Calculated properties

[r2SCAN meta-GGA] trigonal LaMnSbO6 (space group P312), (11-20) face, t_film = 7.7 Å: net spin moment = 0.3 μB/atom
[SOGGA] Ta4Co3Ir3Al6 (space group Fmm2): net spin moment = 0.1 μB/atom
[r2SCAN+D3(BJ)] NaOsOCl4 (space group C2/m) (remark: doubtful): net spin moment = 0.1 μB/atom
[DFT (PBEsol)] tetragonal Li2EuGeS4 (space group I-42m), (100) face, t_film = 16.2 Å: net spin moment = 0.9 μB/atom
[r2SCAN meta-GGA] rocksalt neptunium antimonide, (001) face, t_film = 15.3 Å: net spin moment = 2.0 μB/atom
[DFT (PBEsol)] BaV2CoO8 (space group P-3): net spin moment = 0.1 μB/atom
[HISS] GdFe2B2 (space group I4/mmm), (100) surface, 5.4 Å film: net spin moment = 2.2 μB/atom
[r2SCAN+D3(BJ)] VTe2 (space group R3m), sheet, 2 layers: net spin moment = 0.3 μB/atom
[HSEsol] tetragonal RhPt2Zn (space group I4/mmm): net spin moment = 0.4 μB/atom
[HSE06 hybrid DFT] tetragonal PdFeOTe (space group P4/nmm), (100) face, t_film = 5.8 Å: net spin moment = 0.9 μB/atom
[AM05] orthorhombic HfVZrCrN4 (space group Pmm2): net spin moment = 0.5 μB/atom
[EV93] rhombohedral Fe3Ga2 (space group R-3m), (10-11) face, t_film = 16.7 Å: net spin moment = 1.3 μB/atom
[HSE06 hybrid DFT] hexagonal Pt5Ni (space group P-62m), (10-10) face, t_film = 8.1 Å (remark: doubtful: the cells may be in different spin or electronic states, so their differences needn't come from the stated change): net spin moment = 0.7 μB/atom
[r2SCAN meta-GGA] Gd2AgZn (space group P4/mmm), (110) surface, 10.1 Å film: net spin moment = 3.9 μB/atom
[PBEsol+SOC] orthorhombic CrPdAs (space group Pnma): net spin moment = 1.0 μB/atom
[HSE06 hybrid DFT] Ru4FeGa5 (space group P4/mmm), (110) surface, 8.4 Å film: net spin moment = 0.4 μB/atom
[r2SCAN+D3(BJ)] rhombohedral SrRhF6 (space group R-3m), (11-20) face, t_film = 7.2 Å: net spin moment = 0.1 μB/atom
[BEEF-vdW] trigonal BaRhBiO6 (space group P312), (11-20) face, t_film = 8.1 Å: net spin moment = 0.1 μB/atom
[r2SCAN+rVV10] orthorhombic Cs2Ni3S4 (space group Fmmm), (110) face, t_film = 7.6 Å: net spin moment = 0.1 μB/atom
[r2SCAN meta-GGA] tetragonal Ru2CoAl2 (space group I4/mmm), (001) face, t_film = 14.0 Å (remark: doubtful): net spin moment = 0.6 μB/atom
[r2SCAN meta-GGA] tetragonal Sr2MnO3F (space group P4/nmm), (100) face, t_film = 9.5 Å (remark: not the ground state): net spin moment = 0.6 μB/atom
[r2SCAN meta-GGA] rhombohedral Ir3Co4 (space group R3m), (11-20) face, t_film = 3.9 Å: net spin moment = 1.2 μB/atom
[DFT (PBEsol)] tetragonal TiAg2Al (space group P4/mmm), (110) face, t_film = 4.2 Å: net spin moment = 0.3 μB/atom
[DFT (PBEsol)] cubic ErS (erbium monosulfide) (space group Fm-3m), (110) face, t_film = 9.7 Å (remark: not the ground state): net spin moment = 1.2 μB/atom
[r2SCAN meta-GGA] monoclinic Hf3V2S10 (space group C2/m), 2D slab, 2 ML: net spin moment = 0.1 μB/atom
[r2SCAN+D3(BJ)] monoclinic HfTaV2S8 (space group P2/m), 2D slab, 2 ML: net spin moment = 0.2 μB/atom
[DFT (PBEsol)] monoclinic Fe4Pt3Pd2 (space group C2/m), (001) face, t_film = 7.7 Å: net spin moment = 1.6 μB/atom
[DFT (PBEsol)] monoclinic BaCaCo5Ge4 (space group Cm): net spin moment = 0.1 μB/atom
[DFT (PBEsol)] tetragonal Zr5VRu4 (space group P4/mmm), (110) face, t_film = 9.1 Å (remark: doubtful): net spin moment = 0.0 μB/atom
[DFT (PBEsol)] monoclinic Gd2Bi2S3O3 (space group Cm): net spin moment = 1.4 μB/atom
[DFT (PBEsol)] NaPrS2 (space group R-3m), (11-20) surface, 8.1 Å film: net spin moment = 0.5 μB/atom
[DFT (PBEsol)] orthorhombic VPd5 (space group Cmmm): net spin moment = 0.1 μB/atom